BEEF-vdW run on monoclinic ScGa3Se4Te2 [#5] (remark: doubtful: the cell and its end members may not have kept one structure) finished: ΔE_mix vs. Immm Sc2Se2Te and Immm Ga2Se2Te = 50.73 meV atom⁻¹